Within HSE06, a neutral Si vacancy in K$_3$SiTe$_3$ [C2/m, monoclinic] (28-atom supercell) is found to have a calculated largest E$_g$ near the Fermi energy of 1.463 eV and a calculated energy gap between occupied and unoccupied states of 1.463 eV.